DFT results

formula & case & theory & remark & initial-state ΔBE(O 1s) vs. the O mean in the defect-free film [eV] & initial-state O 1s core-level shift (CLS) from the same atom's binding energy in the pristine structure [eV] \\
\hline
amorphous InGaZnO₄ (a-InGaZnO₄) & O atom (bonded to 2 In and 1 Ga; 3.83 Å from the defect) at an O vacancy holding one H (charge +1; as H on metal; the missing O was bonded to 2 In and 1 Zn; nearest metals In at 2.0 Å, In at 2.2 Å, Zn at 2.6 Å, Ga at 3.4 Å and Ga at 3.6 Å) & r²SCAN & not checked against measurements; a learned potential made the glass; includes a lasting rearrangement of the glass; without the cell's charged background, about 0.2 eV higher per unit of positive charge; with the core hole its sign may differ & -0.47 & 0.03 \\